DFT results

[transition-state theory on ωB97M-V//r2SCAN+rVV10] H-terminated 4H-SiC(0001) (one H per surface Si atom), Mo(CO)6 adsorbed, 0.98 nm² cell, gas at 10 Pa (remark: not checked against measurements; on the hexagonally stacked one of this polytype's two terraces): log10 of the equilibrium fractional coverage of the molecular (non-dissociated) precursor state at 250 °C, ignoring its reactions = -9.8
[detailed balance with unit sticking on rev-vdW-DF2] CH3Cl/Mo(321) adsorption system (remark: this method missed its lab check on binding energies): log10(kd/s⁻¹) for desorption at 200 °C = 6.4, log10(kd/s⁻¹) for desorption at 300 °C = 7.9, log10(kd/s⁻¹) for desorption at 400 °C = 8.8